Compound & Symmetry & Case & Method & Remark & Result \\
\hline
the reaction CH3C(O)O* → CH2C(O)O* + H* on Mo(321) & - & - & harmonic transition-state theory on r²SCAN+rVV10//rev-vdW-DF2 & the same calculation in rev-vdW-DF2 missed its lab check on barriers & log₁₀ of the forward rate constant k$_{f}$ (s⁻¹) at 200 °C 4.4; log₁₀ of the forward rate constant k$_{f}$ (s⁻¹) at 300 °C 5.6; log₁₀ of the forward rate constant k$_{f}$ (s⁻¹) at 400 °C 6.5; log10(k$_{rev}$/s⁻¹) at 300 °C, per site at unit coverages 1.8 \\
gas-phase reaction MgCp2 + NH3 → MgCp(NH2) + CpH & - & - & CCSD(T)//PBE0-D3(BJ) & not checked against measurements; the saddle lies below the separated products; the barrier from the reactants' complex may be much higher & enthalpy of activation at 298 K (one step, relative to separated reactants) 81.7 kJ/mol \\
gaseous YCl2(NCO) & - & name: dichloro(isocyanato)yttrium & ωB97X-D3(BJ) & - & Y partial atomic charge (Hirshfeld) 0.97 e; partial charge per Cl atom (Hirshfeld) -0.30 e; Hirshfeld charge on the isocyanato ligand -0.38 e \\
quartz (silicon dioxide) & P3$_{2}$21 & B at the Si position complexed with a H interstitial, net spin moment: 1 μB for charge +1, 0 μB for charge 0 & HSE & such energies were too low in their lab check & E$_{em}$ for electron capture at q = +1 (vertical, if radiative) 5.95 eV; Franck-Condon photoionization energy for hole release from charge +1 1.88 eV \\
diamond cubic silicon & Fd$\bar{3}$m & substitutional W atom, charge 0, spin 1, about Td symmetry, nucleus: W with 4 Si at 2.44 to 2.45 Å, part of the defect and with the most spin & PBEsol on HSE06 geometries & transition-metal guests' couplings missed their lab check; much of the isotropic part may be the PAW potential's error; the PAW potential made test molecules' isotropic parts too large; the orbital term is left out, and may be large; the isotropic part lacks core polarization & A$_{iso}$(¹⁸³W) -15.4 MHz \\
hexagonal ScRu$_{2}$ & P6$_{3}$/mmc & monocrystalline with (10$\bar{1}$0) top facet, current flow in the plane of that facet and normal to [$\bar{1}$2$\bar{1}$0], zero surface specularity & r²SCAN + a Boltzmann size-effect model & not checked against measurements; its bulk resistivity comes from a calculation that missed its lab check & square-wire resistivity at 295 K and 5 nm linewidth 53.8 uOhm cm; square-wire resistivity at 295 K and 10 nm linewidth 49.3 uOhm cm; square-wire resistivity at 295 K and 20 nm linewidth 47.0 uOhm cm \\
gaseous BF(OH2) & - & name: aquafluoroboron & binary-encounter-Bethe (BEB) theory on Hartree-Fock orbitals with an ωB97M-V threshold & not checked against measurements & σ$_{max}$ (total electron-impact ionization) 5.03 Å²; electron energy E$_{max}$ at peak ionization cross section 91 eV \\
amorphous InGaZnO_x (In/Ga/Zn molar ratio 1/3/6) & - & mean spectrum of 8 random O atoms, quenched structure 2, no defects, broadening of 1 eV, energy axis shifted so the ZnO peak matches experiment & r²SCAN with a full core hole & not checked against measurements; a learned potential made the glass & O K-edge XANES peak cross-section (only peak) 1.04 Mb \\
amorphous indium-gallium oxide (1:1 In:Ga) & - & O atom (bonded to 1 In and 2 Ga at 1.84 to 2.10 Å), pristine structure from quench run 4 & HSE06 on r²SCAN geometries & such values missed their lab check; a learned potential made the glass & ¹⁷O quadrupole coupling C_Q (eQV_zz/h) 5.69 MHz \\
gas-phase reaction AlF3(CO) → AlF3 + CO & - & - & a collision-limit estimate on CCSD(T)//PBE0-D3(BJ) & not checked against measurements & upper limit of log10 k∞ (k∞ in s⁻¹) at 200 °C 10.6; upper limit of log10 k∞ (k∞ in s⁻¹) at 300 °C 11.7; upper limit of log10 k∞ (k∞ in s⁻¹) at 400 °C 12.4 \\
4H-SiC (P63mc) with a substitutional N concentration of 1.0×10²¹/cm³ (2.08% of C lattice sites) & - & neutral dopants periodically arranged on quasi-cubic sites (4 Si neighbors, symmetry 3m), undoped lattice constants from r2SCAN, SOC omitted & TASK on r²SCAN geometries & the same calculation in HSE06 missed its lab check; another form is close in energy, and other methods may prefer it & Fermi energy referenced to the VBM 3.297 eV; electron optical mass 0.398 mₑ; plasma energy E$_{p}$ without background dielectric screening 1.87 eV \\
SiH$_{3}$SiHSiH$_{3}$(ads) → SiH$_{3}$SiH(ads) + SiH$_{3}$(ads) on RhSi(011) with Si termination, MnP structure type, axes b < a < c & - & - & rev-vdW-DF2 & this method missed its lab check; an adsorbate has partly split & activation energy (E$_{a}$) relative to the adsorbed reactant state 0.51 eV \\